PBEsol+DMFT run on SrCuO₂ (space group Cmcm), under biaxial strain of -1% in the (010) plane finished: largest screened d-shell local moment in the paramagnetic phase = 0.794 Bohr magnetons, highest instantaneous on-site magnetic moment of the d electrons = 0.922 Bohr magnetons
PBEsol+DMFT run on RuIn2 (space group Fddd) finished: largest screened d-shell local moment in the paramagnetic phase = 0.050 Bohr magnetons, highest instantaneous on-site magnetic moment of the d electrons = 1.482 Bohr magnetons, quasiparticle mass enhancement = 1.189
PBEsol+DMFT run on TaRuIrAl (space group Pmmm) finished: largest screened d-shell local moment in the paramagnetic phase = 0.024 Bohr magnetons, highest instantaneous on-site magnetic moment of the d electrons = 1.448 Bohr magnetons, quasiparticle mass enhancement = 1.042
PBEsol+DMFT run on RuZnGa₂ (space group P4/mmm) finished: largest screened d-shell local moment in the paramagnetic phase = 0.120 Bohr magnetons, highest instantaneous on-site magnetic moment of the d electrons = 1.419 Bohr magnetons, quasiparticle mass enhancement = 1.130
PBEsol+DMFT run on Nb₃WB₄ (space group Cm) finished: largest screened d-shell local moment in the paramagnetic phase = 0.062 Bohr magnetons, highest instantaneous on-site magnetic moment of the d electrons = 1.679 Bohr magnetons, quasiparticle mass enhancement = 1.049
PBEsol+DMFT run on RuWO₄ (space group I4₁md) finished: largest screened d-shell local moment in the paramagnetic phase = 0.000 Bohr magnetons, highest instantaneous on-site magnetic moment of the d electrons = 1.248 Bohr magnetons
PBEsol+DMFT run on Ba₂CuO₃ (space group Immm) finished: largest screened d-shell local moment in the paramagnetic phase = 0.055 Bohr magnetons, highest instantaneous on-site magnetic moment of the d electrons = 0.689 Bohr magnetons, quasiparticle mass enhancement = 1.199
PBEsol+DMFT run on CrIr3 (space group R-3m) finished: largest screened d-shell local moment in the paramagnetic phase = 1.077 Bohr magnetons, highest instantaneous on-site magnetic moment of the d electrons = 2.303 Bohr magnetons, quasiparticle mass enhancement = 1.774
PBEsol+DMFT run on TiCoIrAl (space group Pmmm), lattice fixed to that of TiCoNiAl finished: largest screened d-shell local moment in the paramagnetic phase = 0.399 Bohr magnetons, highest instantaneous on-site magnetic moment of the d electrons = 1.571 Bohr magnetons, quasiparticle mass enhancement = 1.536
PBEsol+DMFT run on SrPdP (space group I4₁md), uniaxial ε_[100] = -1.5%, ε⊥ = 0 finished: largest screened d-shell local moment in the paramagnetic phase = 0.028 Bohr magnetons, highest instantaneous on-site magnetic moment of the d electrons = 0.669 Bohr magnetons, quasiparticle mass enhancement = 1.016
PBEsol+DMFT run on Co₄Pt₅ (space group I4/mmm) finished: largest screened d-shell local moment in the paramagnetic phase = 1.234 Bohr magnetons, highest instantaneous on-site magnetic moment of the d electrons = 1.786 Bohr magnetons, quasiparticle mass enhancement = 2.510
PBEsol+DMFT run on CoNi₄ (space group Immm) finished: largest screened d-shell local moment in the paramagnetic phase = 1.226 Bohr magnetons, highest instantaneous on-site magnetic moment of the d electrons = 1.744 Bohr magnetons, quasiparticle mass enhancement = 2.522
PBEsol+DMFT run on FeB (space group Cmcm), +2.4% biaxial strain parallel to (001), zero out-of-plane strain finished: largest screened d-shell local moment in the paramagnetic phase = 1.114 Bohr magnetons, highest instantaneous on-site magnetic moment of the d electrons = 1.995 Bohr magnetons, quasiparticle mass enhancement = 3.017
PBEsol+DMFT run on Cr₃Pd₂ (space group Fmmm) finished: largest screened d-shell local moment in the paramagnetic phase = 0.542 Bohr magnetons, highest instantaneous on-site magnetic moment of the d electrons = 2.146 Bohr magnetons, quasiparticle mass enhancement = 1.420
PBEsol+DMFT run on TiAuIn (space group F-43m), on the lattice of HfAuIn finished: largest screened d-shell local moment in the paramagnetic phase = 0.045 Bohr magnetons, highest instantaneous on-site magnetic moment of the d electrons = 1.677 Bohr magnetons
PBEsol+DMFT run on FeAsS4 (space group C2/m) (remark: not the ground state) finished: largest screened d-shell local moment in the paramagnetic phase = 1.034 Bohr magnetons, highest instantaneous on-site magnetic moment of the d electrons = 1.786 Bohr magnetons, quasiparticle mass enhancement = 2.970
PBEsol+DMFT run on Ir₃Rh (space group Pm3̄m) finished: largest screened d-shell local moment in the paramagnetic phase = 0.064 Bohr magnetons, highest instantaneous on-site magnetic moment of the d electrons = 1.285 Bohr magnetons, quasiparticle mass enhancement = 1.035
PBEsol+DMFT run on LuTiSbO₆ (space group P312), lattice fixed to that of LuHfSbO₆ finished: largest screened d-shell local moment in the paramagnetic phase = 0.019 Bohr magnetons, highest instantaneous on-site magnetic moment of the d electrons = 1.134 Bohr magnetons
PBEsol+DMFT run on NbTa₂C₂ (space group R3̄m) finished: largest screened d-shell local moment in the paramagnetic phase = 0.042 Bohr magnetons, highest instantaneous on-site magnetic moment of the d electrons = 1.661 Bohr magnetons, quasiparticle mass enhancement = 1.013
PBEsol+DMFT run on NiAl (space group Pmmn) finished: largest screened d-shell local moment in the paramagnetic phase = 0.062 Bohr magnetons, highest instantaneous on-site magnetic moment of the d electrons = 0.958 Bohr magnetons, quasiparticle mass enhancement = 1.220
PBEsol+DMFT run on ordered RbVBr₂.₅Cl₀.₅ (space group Amm2) (remark: not the ground state) finished: largest screened d-shell local moment in the paramagnetic phase = 2.961 Bohr magnetons, highest instantaneous on-site magnetic moment of the d electrons = 3.046 Bohr magnetons
PBEsol+DMFT run on Sc5Nb2O12 (space group C2/m), -1% biaxial strain in the (100) plane finished: largest screened d-shell local moment in the paramagnetic phase = 0.045 Bohr magnetons, highest instantaneous on-site magnetic moment of the d electrons = 1.411 Bohr magnetons, quasiparticle mass enhancement = 1.089
PBEsol+DMFT run on FeNi2Te4 (space group C2/m), +1% biaxial strain in the (001) plane finished: largest screened d-shell local moment in the paramagnetic phase = 0.792 Bohr magnetons, highest instantaneous on-site magnetic moment of the d electrons = 1.853 Bohr magnetons, quasiparticle mass enhancement = 1.571
PBEsol+DMFT run on D019 WCo₃ (space group P6₃/mmc), +3% biaxial strain parallel to (101̄0), zero out-of-plane strain finished: largest screened d-shell local moment in the paramagnetic phase = 0.292 Bohr magnetons, highest instantaneous on-site magnetic moment of the d electrons = 1.493 Bohr magnetons, quasiparticle mass enhancement = 1.604
PBEsol+DMFT run on α-V₂O₅ (space group Pmmn), under biaxial strain of +1.5% in the (100) plane finished: largest screened d-shell local moment in the paramagnetic phase = 0.000 Bohr magnetons, highest instantaneous on-site magnetic moment of the d electrons = 1.463 Bohr magnetons
PBEsol+DMFT run on CuS (space group P6₃mc) finished: largest screened d-shell local moment in the paramagnetic phase = 0.034 Bohr magnetons, highest instantaneous on-site magnetic moment of the d electrons = 0.557 Bohr magnetons, quasiparticle mass enhancement = 1.041
PBEsol+DMFT run on RuCoAl (space group Cmcm) finished: largest screened d-shell local moment in the paramagnetic phase = 1.131 Bohr magnetons, highest instantaneous on-site magnetic moment of the d electrons = 1.718 Bohr magnetons, quasiparticle mass enhancement = 2.552
PBEsol+DMFT run on IrPdZnGa (space group F4̄3m) finished: largest screened d-shell local moment in the paramagnetic phase = 0.021 Bohr magnetons, highest instantaneous on-site magnetic moment of the d electrons = 0.681 Bohr magnetons, quasiparticle mass enhancement = 1.008
PBEsol+DMFT run on KLiPdCl₆ (space group P312), under biaxial strain of -2.4% in the (112̄0) plane finished: largest screened d-shell local moment in the paramagnetic phase = 0.043 Bohr magnetons, highest instantaneous on-site magnetic moment of the d electrons = 1.072 Bohr magnetons
PBEsol+DMFT run on Rb2VF4 (space group I4/mmm), +1% biaxial strain in the (001) plane, other dimensions held finished: largest screened d-shell local moment in the paramagnetic phase = 2.982 Bohr magnetons, highest instantaneous on-site magnetic moment of the d electrons = 3.013 Bohr magnetons
PBEsol+DMFT run on rutile VO2 (space group P42/mnm), at 4.5 GPa finished: largest screened d-shell local moment in the paramagnetic phase = 0.623 Bohr magnetons, highest instantaneous on-site magnetic moment of the d electrons = 1.571 Bohr magnetons, quasiparticle mass enhancement = 1.962
PBEsol+DMFT run on TiIrMgAl (space group F4̄3m) finished: largest screened d-shell local moment in the paramagnetic phase = 0.037 Bohr magnetons, highest instantaneous on-site magnetic moment of the d electrons = 1.637 Bohr magnetons